tantalum(III) nitride (#187), gallium impurity atoms dissolved, chemical potentials bounded by the elemental phases or spontaneous vacancy formation, competing compounds not considered; r2SCAN meta-GGA (remark: this method missed its lab check; may not be converged with the cell's size; this route is in doubt); equilibrium activation energy of diffusion by N vacancies, from its most stable site (Ta-rich): 7.58 eV; equilibrium activation energy of diffusion by N vacancies, from its most stable site (N-rich): 15.54 eV